When a Ga atom (bonded to 5 O; 1.98 Å from the defect) at an O vacancy (charge +2; the missing O was bonded to 1 In, 1 Ga and 2 Zn; nearest metals Ga at 2.0 Å, Zn at 2.1 Å, Zn at 2.2 Å, In at 2.4 Å and Ga at 3.5 Å) in InGaZnO₄ with an amorphous structure is calculated with LAK on r2SCAN geometries (remark: such values missed their lab check; a learned potential made the glass), the ⁷¹Ga quadrupole coupling constant (C_Q) is -11.4 MHz.